Computed values

compound & space group & system & theory & remark & binding energy E$_{b}$ (positive values indicate an attractive interaction) [eV] \\
\hline
Cu & Fm$\bar{3}$m & Ag_Cu-O_i pair, 108-site cell, d$_{pair}$ = 2.26 Å, 4 host neighbors in common, CN(O–Cu) = 5 & RPBE on rescaled r2SCAN geometries & not checked against measurements & -0.203 \\